{"formula": "amorphous InGaZnO4 (cooled at 270 K/ps)", "case": "In atom (with a share of the trapped electrons; neighbours O at 2.19, 2.21, 2.31 and 2.31 Å; nearest metal In at 2.83 Å; 3.45 Å from the defect) at interstitial H (charge -1; as a hydroxyl; nearest metals Ga at 2.5 Å, In at 2.7 Å, Zn at 3.0 Å, In at 3.4 Å and In at 3.5 Å)", "xc": "r2SCAN", "remark": "a learned potential made the glass; it may ionize in a larger cell; metals trap two of the electrons, and in HSE06 such forms are almost never as stable as charge +1", "gain of s electrons in the atom's sphere (relative to the same atom without the defect)": 0.14}